MgZr<sub>3</sub>, film, in (111) orientation,, about 10 Å thick, with Ti for the outermost Mg / GGA-PBEsol / mean distance to the nearest neighbour 2.954 Å / height between the outermost atoms 7.436 Å / distance from a replaced site to the nearest atom of the rest of the film 2.904 Å
CNa(110) surface (space group No. 142), 11.8 Å film / r²SCAN / ionization potential 5.15 eV
Heusler InMnNi<sub>2</sub>, neutral manganese vacancy defect, 32-atom cell, from the pure elements / GGA-PBE / formation energy 1.45 eV
Pb<sub>8</sub>S<sub>3</sub>SeTe<sub>4</sub> (space group No. 166) / PW91 (remark: doubtful: it includes the strain energy of another functional's geometry) / formation energy -0.47 eV/atom
Mg<sub>2</sub>Sr (space group No. 194), neutral interstitial oxygen atom, 36-atom cell / r²SCAN / density of states within about 0.4 eV of the Fermi level 0.619 states/eV per atom
Hf<sub>2</sub>N<sub>3</sub>Ti (space group No. 71) / GGA-PBEsol / mean distance from Ti to its 6 nearest neighbours 2.198 Å
ordered Mg<sub>0.5</sub>Zn<sub>0.5</sub>Te(11-20) surface (space group No. 160), 4.4 Å film / PBE0@PBE / electron affinity 2.43 eV
Si<sub>4</sub>TiV (space group No. 22) / AM05 (remark: doubtful: it includes the strain energy of another functional's geometry) / formation energy -0.67 eV/atom